| Formula | Space group | System | Method | Change in net magnetisation with 4f moments omitted [μB] |
|---|---|---|---|---|
| KHo(CO3)2 | C2/c | neutral C vacancy, C-rich | DFT-r2SCAN | 0.0 |